First-principles data

When a hydrogen–magnesium defect pair (Hᵢ–Mg_Ti) in antiferrodistortive strontium titanium oxide (charge -1, atom: Mg with 6 O at 1.95 to 2.08 Å and 1 H at 1.98 Å, part of the defect) is calculated with DFT-r2SCAN, the QTAIM atomic charge of Mg in the ground state is 1.67 e. We ran r2SCAN on r2SCAN+rVV10 geometries on a surface Mg atom (bonded to 5 O, and to F of the adsorbate; 1.1 Å below the adsorbate-free surface's top heavy atom; Mg-O 1.99 to 2.16 Å, Mg-adsorbate F 1.96 Å) beside reacted WF6 (split into F5OW (with O from the slab, with no bond to the surface) and F (on Mg)) on hydroxylated MgO(111), with 13.1 bridging OH per nm² (coverage 1.09 per nm²) (remark: other products may be lower) and found that its atoms-in-molecules (AIM) charge on Mg in the ground state is 1.67 e and its Bader charge of Mg with the core hole (hole charge included) is 2.32 e. We ran DFT-r2SCAN on Mg migration by the interstitial mechanism in IrSi (Pnma) (axes b < a < c) and found that its magnesium Bader net charge in the minimum-energy state is 1.64 e, its magnetic moment of Mg in the lowest-energy state is 0 μ_B, its ΔV_rel (ground state) is 23.1 Å^3, its d_min(Mg-Ir) in the lowest-energy configuration is 2.60 angstrom and its d_min(Mg-Si) in the lowest-energy configuration is 2.61 angstrom. We ran DFT-r2SCAN on an interstitial magnesium atom (Mgᵢ) in hafnium monocarbide (Fm-3m) and found that its Mg Bader charge is 1.54 e, its Mg site moment, m(Mg) is 0 μ_B, its V_rel is 18.1 Å^3, its shortest magnesium-carbon distance is 2.05 angstrom and its shortest magnesium-hafnium distance is 2.33 angstrom. We ran DFT-r2SCAN on vacancy-mediated magnesium diffusion in ScAl (Pm-3m) (substitutional on the Sc site, paired with V_Sc) and found that its QTAIM (Bader) net atomic charge of Mg at the saddle point is 1.52 e, its local magnetic moment on Mg in the transition state is 0 μ_B, its saddle-point relaxation volume is -2.5 Å^3, its shortest Mg–Al separation in the transition-state geometry is 2.84 angstrom and its shortest Mg–Sc separation in the transition-state geometry is 3.14 angstrom.